At the DFT-PBEsol level, tetragonal (P42/nmc) Hf0.5Zr0.5O2 with Ce on 6.25% of the cation sites (clamped to the polar phase's (111) plane at +1% biaxial strain, in its own lowest orientation, one quasi-random Hf15Zr15Ce2O64 cell) (remark: the same calculation in r2SCAN+rVV10 missed its lab check; functionals disagree widely) shows an average clamped static dielectric constant of 82.1, an out-of-plane static permittivity at fixed strain, fourfold axis about 55° from the film normal of 44.9, a lowest eigenvalue of the clamped static dielectric tensor of 20.1, an intermediate principal static dielectric constant at constant strain of 62.9 and a largest principal low-frequency dielectric constant, clamped (fixed strain) of 163.4.

At the r2SCAN-D4//ωB97X-D3(BJ) level, the gas-phase dissociative electron attachment e⁻ + SnMe2(NMe2) → SnMe(NMe2)⁻ + CH3 (remark: not checked against measurements) shows a 0 K thermochemical limit for the reaction of 0.62 eV.

At the transition-state theory on r2SCAN+rVV10 level, the reaction O-H* + Ru(tmm)(CO)3 → O-Ru(CO)3(tmm·H)* (Ru(tmm)(CO)3 = tricarbonyl(trimethylenemethane)ruthenium) at a full inhibitor layer of trimethoxy(phenyl)silane (bound by SiPh(OMe)3 + H* → SiC8H11O2* + CH4O; 2.1 per nm²) on amorphous SiO2 with 4.1 OH per nm² (1.45 nm² cell, gas at 10 Pa) (remark: not checked against measurements; one patch of a glass that a learned potential made; the slab has a lower form; with estimated vibrations) shows an Arrhenius E_a of the reaction from the adsorbed state at 250 °C of 1.59 eV, a log10(A / s⁻¹) for the reaction from the adsorbed state at 250 °C of 11.9, a log10[k(250 °C)/s⁻¹] for the adsorbed precursor state reacting of -3.4, a base-10 logarithm of the reverse rate coefficient in s⁻¹ at 250 °C of 3.7 and a log10 of the forward turnover frequency in s⁻¹ at 250 °C, neglecting the reverse reaction of -11.3.

According to DFT-r2SCAN, an O atom (bonded to 2 In, 1 Ga and 1 Zn; 2.69 Å from the defect) at an O vacancy holding one H (charge -1; as H on metal; the missing O was bonded to 1 Ga and 2 Zn; nearest metals In at 1.6 Å, In at 1.8 Å, Zn at 1.9 Å, Zn at 3.5 Å and In at 3.6 Å) in amorphous indium gallium zinc oxide with an atomic ratio of In:Ga:Zn = 5:1:3 (remark: not checked against measurements; a learned potential made the glass; it may ionize in a larger cell; metals trap two of the electrons, and in HSE06 such forms are almost never as stable as charge +1; without the cell's charged background, about 0.2 eV higher per unit of positive charge; with the core hole its sign may differ) has an initial-state contribution to the O 1s binding energy shift from the average over O atoms in the defect-free film of 0.02 eV and a ΔE_B(O 1s, initial state) with respect to the same site in the defect-free cell of -0.06 eV.

According to RPBE ΔSCF on r2SCAN+rVV10 geometries, an O atom (in CO; bonded to C) of reacted tricarbonyl(2,3-dimethylbutadiene)ruthenium (split into C8H10O2Ru (on Mo and O) and CO (on Mo)) on half-monolayer (2×1) phase of O in triply coordinated sites on Mo(110) (surface coverage 0.89 nm⁻²) (remark: not checked against measurements; other products may be lower) has an O 1s core-level shift relative to O bonded to C in gas-phase Ru(dmbd)(CO)3, with the work function of the adsorbate-free surface added of -2.77 eV.

According to PBE0-D3(BJ)/SMD//B3LYP-D4, the aqueous cleavage of the Si-N bond of Si(NH2)2(OH)-NHSiH3 (a cluster model of silicon nitride) by water (helped by NH4⁺) (microsolvated by 3 extra waters, 1 mol/L etchant, associative route) (remark: this method missed its lab check; the change with temperature is unreliable; ωB97M-V's Si-N barriers are far below those from measured etch rates) has a log10 of the pseudo-first-order Eyring rate constant per bond in s⁻¹ at 80 °C and 1 mol/L etchant of 5.0.

According to PBE0-D3(BJ), the gas-phase reaction SiMe2(NMe2)2 + H2O → SiMe(NMe2)2(OH) + CH4 (remark: not checked against measurements; the barrier from the reactants' complex may be much higher) has a H_TS − ΣH(separated reactants) at 298 K, one step of 179.9 kJ mol⁻¹ and an entropy of the transition state relative to the separated reactants at 298 K and 1 bar, single step of -172 J/(mol K).

According to DFT-r2SCAN, Si3N4 (No. 176) (β-Si3N4 structure, uniaxial tensile stress along [2-1-13]) (remark: not checked against measurements) has an engineering tensile strain at peak stress of 19.2 %.

At the spin-polarized r2SCAN+rVV10 on geometries relaxed without spin level, a wurtzite AlN(0001) film sandwiched between V-terminated VN(111) electrodes under short-circuit conditions (8-cation-layer monodomain film, abrupt interfaces, NaCl-type VN strained to match) (remark: the same calculation in HSE06 missed its lab check; the electrode is strained by up to 5.6%; an electrode reconstructed) shows an electron injection barrier at the electrode from which the polarization points away of 1.58 eV, an n-type Schottky barrier with polarisation pointing towards the interface of 3.06 eV, a hole injection barrier at the electrode from which the polarization points away of 3.39 eV and a hole Schottky barrier height with polarization pointing toward the interface of 1.91 eV.

At the harmonic transition-state theory on r2SCAN+rVV10//rev-vdW-DF2 level, the elementary step *HCl + *O → *OH + *Cl on the Si-terminated (011) surface of PtSi (lattice parameters b < a < c) (remark: the same calculation in rev-vdW-DF2 missed its lab check on barriers; no saddle, as the path falls straight to the products) shows a log10 of the reverse rate coefficient in s⁻¹ per surface site at 300 °C, for unit coverages of the reacting species of -8.9.

According to DFT-r2SCAN, an O atom (bonded to 3 In and 1 Ga; 3.26 Å from the defect) at an O vacancy (charge 0; the missing O was bonded to 2 In and 1 Ga; nearest metals Ga at 1.6 Å, In at 2.2 Å, In at 2.6 Å, Ga at 3.0 Å and In at 3.6 Å) in In-Ga-O in the amorphous phase (In:Ga at. ratio 3:1) (remark: not checked against measurements; a learned potential made the glass; with the core hole its sign may differ) has an initial-state contribution to the O 1s binding energy shift from the average over O atoms in the defect-free film of -0.12 eV and a ΔE_B(O 1s, initial state) with respect to the same site in the defect-free cell of -0.08 eV.

At the LAK on r2SCAN geometries level, an O atom (neighbours Zn at 1.95 Å (which has 4 O), Zn at 1.96 Å (4 O), Zn at 2.00 Å (2 O), Zn at 2.24 Å (5 O); 3.77 Å from the defect) at an O vacancy holding one H (charge -1; as H on metal; the missing O was bonded to 4 Zn; nearest metals Zn at 1.8 Å, Zn at 1.9 Å, Zn at 2.2 Å, Zn at 2.8 Å and Zn at 3.4 Å) in In-Zn-O in the amorphous phase (In:Zn at. ratio 1:5) (remark: such values missed their lab check; a learned potential made the glass; it may ionize in a larger cell; metals trap two of the electrons, and in HSE06 such forms are almost never as stable as charge +1; the sign means little, as η is near 1) shows a C_Q(¹⁷O) of -3.20 MHz and a η_Q of 0.89.